* BaCrP2O7 in P-1, neutral interstitial Ba, calculated in a cell of 44 atoms: DFT-r2SCAN computed widest band gap in the vicinity of the Fermi level 0.751 eV, computed E_LUMO − E_HOMO 0.751 eV
* YZnRhGe2 in I-4m2, (100) surface plane, slab thickness = 4.0 Å: DFT-r2SCAN mean NN distance 2.550 Å, slab thickness between the outermost nuclei 3.552 Å, minimum interatomic distance 2.395 Å
* ordered CuGaTe0.5S1.5 in C2: DFT-PBEsol 50th-percentile optical transition energy 4.017 eV, E_mix (ref. CuGaTe2 and CuGaS2, both I-42d) 37.23 meV atom⁻¹
* CaMg5P4 in P-3m1, (11-20) surface, 6.3 Å film: DFT (LDA) E_vac − E_CBM 3.89 eV
* Si8CGe7 in Pmm2, neutral Si-site vacancy (site 2 of 6), 32-atom supercell, elemental reference states: DFT-PBEsol formation energy 2.02 eV
* Cs7NaTe8 in Cm: DFT-r2SCAN computed electronic band gap 1.26 eV
* Rb2RuCl5Br in I4mm, (100) surface plane, slab thickness = 3.5 Å: DFT-PBEsol specific surface energy 0.13 J/m²
* Ta2NbN3 in P-6, Bi-on-Ta substitution (3-fold site), 1-in-12 replacement: DFT-r2SCAN unit cell dimension a 5.268 Å, lattice parameter c 2.907 Å, mean dopant–neighbour distance over the 3 closest atoms 2.277 Å, relative change in mean atomic volume 1.762 %
* CaMgSn2P4O16 in C2/m: DFT-HSE06 computed electronic band gap 5.10 eV
* Ba2Au4Ga3Sb in P-4m2, Sn-on-Sb substitution, 1-in-4 replacement: DFT-PBEsol DOS near E_F (about ±0.4 eV) 0.493 states/eV per atom
* ordered Hg0.5Zn0.5S in Pna2_1: PET-OMAD-S (machine-learned potential) wavenumber of the lowest-lying optical phonon at the Brillouin zone centre (negative if imaginary) 30.67 cm-1
* BaCuZnAl in R3m, Si-on-Al substitution, 1-in-8 replacement: r2SCAN+SOC (remark: doubtful: it includes the strain energy of another functional's geometry) ΔE_sub 0.04 eV
* Na2ScSbTe4 in P2/m, Ti-on-Sb substitution, 1-in-4 replacement: DFT-HSE06 total spin moment m_s of the cell 1 μB, largest on-site spin moment 0.991 μB
* Ca2AgGa3Al4 in C222: HSE03 DOS near E_F (about ±0.4 eV) 0.241 states/eV per atom
* Ca2MgPAs in Cmc2_1, (100) surface plane, slab thickness = 8.4 Å: DFT-HSE06 mean NN distance 2.647 Å, slab thickness between the outermost nuclei 6.626 Å, minimum interatomic distance 2.488 Å
* NiIn2GeO6 in R3, neutral Ni on the Ge site, 40-atom supercell, elemental reference states: DFT (LDA) (remark: doubtful: it includes the strain energy of another functional's geometry) formation energy 2.96 eV